Task: estimate the DFT-r2SCAN result for an O vacancy occupied by a single H atom in amorphous In-W-Zn-O (In:W:Zn = 3:1:2) (two H–In bonds (1.78 Å, 2.37 Å), first O neighbour of H at 2.73 Å, defect in the 0 charge state) (remark: a learned potential made the glass).
Answer: Bader charge of H -0.37 e